Calculated properties

HoCsSe2 (R-3m) / HISS / computed band-gap energy 2.8 eV
Ti4AlC2Te (P-6m2, no. 187) / OFR2 / computed band-gap energy 0.0 eV
Ga3TeSe2 (C2/m, no. 12) / rev-vdW-DF2 / computed band-gap energy 0.9 eV
InAl5P2As4 (P3m1, no. 156), at 1 gigapascals / DD-RSH-CAM / computed band-gap energy 1.4 eV